{"formula": "ZnCu3Sr2Sb4", "sg": "P-4m2", "xc": "r²SCAN", "C_abs/V of a small sphere in water (400–700 nm) [μm²/μm³]": 12, "C_abs/V of a small sphere in water (700–1350 nm) [μm²/μm³]": 8.4}
{"formula": "AuLaAsF", "sg": "P4/nmm", "xc": "r²SCAN", "C_abs/V of a small sphere in water (400–700 nm) [μm²/μm³]": 8.1, "C_abs/V of a small sphere in water (700–1350 nm) [μm²/μm³]": 0.95}